H2O adsorbed on the MeCp-precovered Ir(211) surface (1.6 MeCp/nm²), simulation cell of 1.82 nm² in the surface plane by r²SCAN+rVV10//rev-vdW-DF2 (remark: the same calculation in rev-vdW-DF2 missed its lab check on clean surfaces) -> ΔE_ads (negative for stable adsorption) -0.79 eV